Simulation summary

crystal; space group; case; functional; result
tetragonal Sc2NiPd; #123; 2 + 2 superlattice; DFT (PBEsol); density of states within about 0.4 eV of the Fermi level 0.691 states/eV per atom
cubic GdAl2; #227; -; PBEsol+SOC; "density of states within about 0.4 eV of the Fermi level 0.690 states/eV per atom; largest spin moment on one atom 6.879 μB; largest orbital moment on one atom, in size 0.034 μB"
tetragonal NiPdSi; #129; -; LAK; density of states within about 0.4 eV of the Fermi level 0.168 states/eV per atom
cubic WFeCo4; #216; -; DFT (PBEsol); "density of states within about 0.4 eV of the Fermi level 1.335 states/eV per atom; spin polarisation near the Fermi level -46.58 %; largest spin moment on one atom 2.441 μB"